capture of a free electron by vapor-phase C2HF with dissociation to CF⁻ + CH, parent molecule: fluoroacetylene by r2SCAN-D4//ωB97X-D3(BJ) (remark: not checked against measurements) => thermochemical threshold energy at 0 K 6.88 eV
zinc-blende GaAs, B-vacancy pair (B_Ga–Vac_As), ground-state configuration in each charge state by hybrid DFT (HSE06) (remark: an unsure charge correction) => pressure coefficient of the transition level's height above the valence band (+3/+1) -99 meV/GPa, pressure coefficient of the transition level's depth below the conduction band (+3/+1) 217 meV/GPa
In-Ga-Zn oxide (amorphous, 5:1:3 metal atomic ratio), O atom (bonded to 2 In, 1 Ga and 1 Zn; 2.86 Å from the defect) at an O vacancy holding two H (charge 0; as two H on metals; the missing O was bonded to 2 In and 1 Zn; nearest metals In at 2.1 Å, In at 2.1 Å, Zn at 2.2 Å, In at 3.2 Å and Zn at 3.2 Å) by DFT (r2SCAN) (remark: not checked against measurements; a learned potential made the glass; with the core hole its sign may differ) => initial-state O 1s binding-energy shift (relative to its element's mean in the defect-free film) 0.06 eV, initial-state O 1s binding-energy shift (relative to the same atom without the defect) 0.04 eV
HfF4(100) with one added HfF4 unit, reaction Hf* + 4 F* + 4 SiCl4(g) → HfCl4(g) + 4 SiFCl3(g) at the added Hf atom (originally bonded to 6 F), 1.52 nm² cell by ωB97M-V//r2SCAN+rVV10 (remark: r2SCAN+rVV10 missed its lab check on which materials etch) => overall reaction energy per atom removed 0.83 eV
In-Ga-Zn oxide (amorphous, 1:3:2 metal atomic ratio), O atom (bonded to 1 In and 3 Zn at 1.95 to 2.10 Å), quenched sample no. 1, free of defects by LAK on r2SCAN geometries (remark: such values missed their lab check; a learned potential made the glass) => quadrupole coupling C_Q of ¹⁷O 2.94 MHz
the aqueous cleavage of the Si-N bond of Si(NH2)2(OH)-NHSiH3 (a cluster model of silicon nitride) by OH⁻, 3 further explicit waters, etchant at 1 mol/L, associative path by ωB97M-V/SMD//B3LYP-D4 (remark: this method missed its lab check; in ωB97M-V/SMD it lies below a neighboring minimum, so is no barrier from that side) => Gibbs energy of the third transition state relative to the separated reactants (Si-N breaks, 25 °C) 51.5 kJ/mol
low-density non-crystalline InGaZnO4 (mass density 4.75 g/cm³), O atom (bonded to 1 In, 1 Ga and 1 Zn at 1.81 to 2.05 Å), quenched sample no. 1, free of defects by DFT (r2SCAN) (remark: such values missed their lab check; a learned potential made the glass; the sign means little, as η is near 1) => quadrupole coupling C_Q of ¹⁷O -4.97 MHz, field-gradient asymmetry η 0.91
Ru (P6_3/mmc), (0 1 -1 12) free surface, off-cut from (0001), not reconstructed by RPBE on rescaled PBEsol geometries (remark: not checked against measurements) => work function 4.6 eV
Si (Fd-3m), ordered alloy with Mg on 1 of 16 Si sites, neutral Si15Mg cell of symmetry F-43m, in shear on (111) along [11-2], other stresses relaxed by DFT (r2SCAN) (remark: not checked against measurements; the functionals may not fail in the same way; earlier instabilities weren't tested) => ideal shear strength (first peak of the true stress) 6.15 GPa, engineering shear strain at the peak stress 28 %, change in the ideal shear strength from the pure host's -35.0 %
bare (110) face of molybdenum, MoO2Br2 adsorbed on a full inhibitor layer of aniline (bound by aniline → C6H6N* + ½ H2; 2.6 per nm²), 1.54 nm² supercell, gas pressure 10 Pa by transition-state theory on optB88-vdW//r2SCAN+rVV10 (remark: not checked against measurements; the adsorbed precursor has a lower state, perhaps behind a barrier; the inhibitors move aside, over an unknown barrier; with estimated vibrations) => log10 of the equilibrium fractional coverage by the intact molecule, ignoring reactions (400 °C) -7.2
CoSi (P2_13), Ge-for-Si substitution (Ge_Si) by PBEsol + defect scattering theory (remark: not checked against measurements; only the initial slope, as a whole at.% may add far less) => residual resistivity in the dilute limit 2.77 μΩ cm per at.%
bare (110) face of tungsten, reaction HfCp2Me2 → Hf(C5H5)2Me* + Me* (HfCp2Me2 = bis(cyclopentadienyl)dimethylhafnium) at a full inhibitor layer of acetic acid (bound by AcOH → C2H3O2* + ½ H2; 7.4 per nm²), less one molecule per cell,, 1.48 nm² supercell, gas pressure 10 Pa by transition-state theory on r2SCAN+rVV10 (remark: not checked against measurements; from a constrained structure, not a true saddle; the final products' energy is unknown; the inhibitors move aside, over an unknown barrier; with estimated vibrations) => log10 of the net rate per site in s⁻¹, ignoring competing reactions (150 °C) -59.6, log10 of the net rate per site in s⁻¹, ignoring competing reactions (250 °C) -49.0, log10 of the net rate per site in s⁻¹, ignoring competing reactions (350 °C) -41.7
Ta (Im-3m), hop of a single Sn impurity into an adjacent Ta vacancy, d = 2.86 Å, Δ(x, y, z) = (0.5, 0.5, 0.5) in fractional coordinates by DFT (PBEsol) (remark: not checked against measurements) => energy barrier 0.68 eV
WSi2 (I4/mmm), freestanding [110]-oriented nanowire, 0.95 nm in diameter,, wire stoichiometry W8Si16, 24 atoms in the 1D unit cell, temperature 300 K, axial current flow by PBEsol + non-self-consistent spin-orbit coupling on rescaled r2SCAN geometries (remark: not checked against measurements; partly reconstructed from the ideal cut) => ballistic conductance (Fermi level shifted by -0.2 eV) 2.38 G₀, ballistic conductance (Fermi level shifted by -0.1 eV) 2.42 G₀, ballistic conductance (Fermi level shifted by +0.1 eV) 3.14 G₀, ballistic conductance (Fermi level shifted by +0.2 eV) 2.37 G₀
adsorbate-free Ir (111) facet, Cl atom (bonded to Zr) of intact adsorbed ZrCl4, coverage = 0.98/nm2 by PBEsol ΔSCF on r2SCAN+rVV10 geometries (remark: not checked against measurements) => core-level Cl 2p3/2 binding-energy shift (relative to Cl bonded to Zr in gaseous ZrCl4, after adding the adsorbate-free surface's work function) -2.31 eV
clean RuAl(110) surface, intact adsorbed SnCl4, coverage = 1.00/nm2 by r2SCAN on r2SCAN+rVV10 geometries (remark: partly dissociated, with a bond stretched by over 18%; at best metastable, as a reacted form is lower) => work function with the adsorbate 5.74 eV